- PbCdO2 in P4mm: r2SCAN+rVV10 conduction-band effective mass 0.35 m_e
- Ta2MoCo in Fm-3m, (110) surface, 8.9 Å film: PBE N(E) within ~0.2 eV of EF 0.856 states/eV per atom, spin polarisation in the vicinity of the Fermi level 7.88 %, largest single-site spin moment (m_max) 0.991 Bohr magnetons
- HfTi2SiO8 in Pm: PBEsol harmonic average of the effective mass of holes over crystal directions 1.853 m_e
- CrMoSi2 in P21: PBEsol (remark: doubtful) net magnetic moment μ 0.28 μB per atom
- MgZnSe2 in P3m1: PBE volume 25.2 Å³ per atom
- α-SnO in P4/nmm: PBE+D3(BJ) lattice constant a 3.841 Å, unit cell dimension c 4.742 Å [experiment: a = 3.802, c = 4.836 Å (litharge type (B10), 299 K)]
- GeSi2C2Sn in P3m1, neutral V_Si (4-fold site), supercell size: 24 atoms, reference: pure elements: optB88-vdW (remark: doubtful: it includes the strain energy of another functional's geometry) defect formation energy 0.69 eV
- β-Ge3N4 in P63/m: PBE0@PBE computed bandgap energy 4.37 eV
- AlGa2As2Sb in I-4m2: PBE (remark: without LO-TO splitting) maximum zone-center phonon frequency (no LO-TO splitting) 345 cm-1
- NbN, thin film exposing the (11-20) face, t ≈ 7 Å, outermost Nb atoms replaced with Mo: optB86b-vdW N(E) within ~0.2 eV of EF 0.589 states/eV per atom
- Ge2BiSb3Te8 in P1, Ga substituting for Ge (site 2 of 2), 1 in 4: PBE computed HOMO-LUMO gap 0.000 eV
- GaInO3 in R3c: PBEsol+D3(BJ) energy relative to the composition-weighted average of In2O3 and Ga2O3 in their R-3c forms 15.31 meV/atom